We ran r2SCAN+rVV10 on the reaction Nb-O + HCl → Nb-Cl + H-O of one molecule with one Nb-O bond in Nb2O5 with an amorphous structure (in the product state for one representative 1.9 Å Nb–O bond, attacked Nb initially coordinated by 6 O, leaving O by 3 Nb at 106° and 131° to that bond) (remark: a learned potential made the glass; other bonds change too; the molecule falls apart with no barrier; the attacked bond doesn't fully break) and found that its Bader charge on Nb at the site of attack is 2.73 e, its Bader charge on the leaving O atom is -1.30 e, its Bader charge q of the Cl from the incoming molecule is -0.61 e and its Bader charge q(H) of the transferred atom is 0.64 e.